Computed values

formula & symmetry & functional & remark & result \\
\hline
cubic SrCu3Rh4O12 & Im-3, No. 204 & DFT (r2SCAN) & - & average on-site plus induced spin moment μs per Cu 0.52 μ_B; average on-site plus induced spin moment μs per Rh 0.71 μ_B \\
tetragonal Sc2ZrCu3 & P4/mmm, No. 123 & DFT (r2SCAN) & - & average on-site plus induced spin moment μs per Zr 0.85 μ_B \\
cubic Ba2BiMgO6 & Fm-3m, No. 225 & DFT (r2SCAN) & - & average on-site plus induced spin moment μs per O 0.17 μ_B \\
MoP4O12 & P-1 & r²SCAN+U & - & average on-site plus induced spin moment μs per Mo 2 μ_B \\
trigonal FePdSbO6 & P-31c, No. 163 & r²SCAN+U & - & average on-site plus induced spin moment μs per Fe 5 μ_B \\
franklinite (ZFO) & - & r²SCAN+U & - & average on-site plus induced spin moment μs per Fe 5 μ_B \\
monoclinic CaAg(SeO4)2 & C2/m, No. 12 & DFT (r2SCAN) & - & average on-site plus induced spin moment μs per Ag 1 μ_B \\
triclinic KNi(SeO4)2 & P-1, No. 2 & r²SCAN+U & - & average on-site plus induced spin moment μs per Ni 1 μ_B \\
monoclinic Na2CoGeO4 & Pc, No. 7 & r²SCAN+U & - & average on-site plus induced spin moment μs per Co 3 μ_B \\
TiVMn2 & P4/mmm & DFT (r2SCAN) & may be wrong, to judge by measurements & average on-site plus induced spin moment μs per V 1.68 μ_B; average on-site plus induced spin moment μs per Mn 1.32 μ_B \\
monoclinic AgNiF6 & P21/c, No. 14 & r²SCAN+U & - & average on-site plus induced spin moment μs per Ag 1.9 μ_B; average on-site plus induced spin moment μs per Ni 1.1 μ_B \\
HfTi2Al2 & P4/mbm & DFT (r2SCAN) & With all its spins parallel, the crystal lies 38 meV per spin above this order in r2SCAN, which is far less than in the model. So its spins don't follow the model, and none of these values can be relied on & average on-site plus induced spin moment μs per Ti 1.26 μ_B \\
triclinic C7H14MnO12 & P-1, No. 2 & r²SCAN+U+rVV10 & - & average on-site plus induced spin moment μs per Mn 5 μ_B \\
tetragonal Rb3CrF7 & P4/mbm, No. 127 & r²SCAN+U & - & average on-site plus induced spin moment μs per Cr 2 μ_B \\
orthorhombic Ba2MnSe3 & Cmcm, No. 63 & DFT (r2SCAN) & - & average on-site plus induced spin moment μs per Mn 4.93 μ_B \\
triclinic CoTe6O13 & P-1, No. 2 & r²SCAN+U & - & average on-site plus induced spin moment μs per Co 3 μ_B \\
monoclinic TlCrP2O7 & P21/c, No. 14 & r²SCAN+U & - & average on-site plus induced spin moment μs per Cr 3 μ_B \\
Li8CoO6 & P63cm & r²SCAN+U & - & average on-site plus induced spin moment μs per Co 5 μ_B \\
orthorhombic CoMnTe & Cmcm, No. 63 & DFT (r2SCAN) & With all its spins parallel, the crystal lies 21 meV per spin above this order in r2SCAN+rVV10, which is far less than in the model. So its spins don't follow the model, and none of these values can be relied on & average on-site plus induced spin moment μs per Co 0.88 μ_B; average on-site plus induced spin moment μs per Mn 3.47 μ_B \\
monoclinic Tl2RuF6 & C2/m, No. 12 & DFT (r2SCAN) & - & average on-site plus induced spin moment μs per Ru 2 μ_B \\
cubic chromium monogermanide & P213, No. 198 & DFT (r2SCAN) & - & average on-site plus induced spin moment μs per Cr 2.66 μ_B \\
rhombohedral Mg2Ga3CrS8 & R-3m, No. 166 & DFT (r2SCAN) & - & average on-site plus induced spin moment μs per Cr 3 μ_B \\
Ca2Mn2P2N & C2/m & DFT (r2SCAN) & - & average on-site plus induced spin moment μs per Mn 3.38 μ_B \\
NiF4 & C2/m & r²SCAN+U+rVV10 & - & average on-site plus induced spin moment μs per Ni 2 μ_B \\